## N_O near the a-HfO$_2$/a-In$_2$O$_3$ interface, 0.6 Å deep in a-In$_2$O$_3$, measured from interface 1
r²SCAN results
remark: one site in one model; one charge is only metastable; the glass itself may hold the carrier; the same calculation in HSE06 missed its lab check
(0/-1) charge transition level above the a-In$_2$O$_3$ VBM: 1.54 eV